## zinc-blende indium monophosphide (F-43m), substitutional ruthenium impurity at the indium site, spin magnetic moments of 0 and 1 μB in charge states +1 and 0, respectively
DD-r²SCAN results
remark: such values missed their lab check
free-to-bound emission linewidth at 0 K (electron capture in charge state +1): 0.14 eV
FWHM at 0 K of the luminescence from hole capture by a centre of charge 0: 0.14 eV

## α-cristobalite SiO2(101) slab bearing 4.9 single silanols (≡Si-OH) per square nanometer of surface, band of the Ru-C stretch of CH bonded to two C and Ru (mixed with the skeletal bend at C bonded to three C and Ru; skeletal bend at Ru bonded to five C and two O; one mode per cell) at the reacting site after the step O-H* + Ru(EtCp)(dmpd) → O-Ru(dmpd)* + EtCpH (dmpd = 2,4-dimethylpentadienyl), supercell cross-section 1.6 nm²
r²SCAN+rVV10 results
remark: not checked against measurements; the product may have lower forms
out-of-plane IR intensity per cell: 0.0 km/mol

## amorphous In2O3 (a-In2O3), O atom (bonded to 4 In at 2.09 to 2.31 Å), sample 7, generated by quenching, no defect introduced
r²SCAN results
remark: such values missed their lab check; a learned potential made the glass
¹⁷O quadrupolar coupling constant C_Q: 3.07 MHz
asymmetry parameter of the nuclear quadrupole interaction: 0.51

## H2O2-mediated Sc–O bond scission in the Sc2O3 model cluster ScCl2(H2O)-OSc(OH)2(H2O) in water without cleavage of the etchant's O–O bond, 3 extra explicit H2O, [etchant] = 1 M, incoming ligand coordinates to the metal first
ωB97M-V/SMD//B3LYP-D4 results
remark: this method missed its lab check; in ωB97M-V/SMD it lies below a neighboring minimum, so is no barrier from that side; includes the metal's uptake of water; the metal may hold too few waters; forms with a further bridge, which can be much lower, were left out
Gibbs free energy of the first transition state (Sc-O bond formation) relative to the separated reactants at 25 °C: -81.5 kJ/mol
ΔG‡(TS2, H transfer) measured from the separated reactants at 25 °C: -107.8 kJ/mol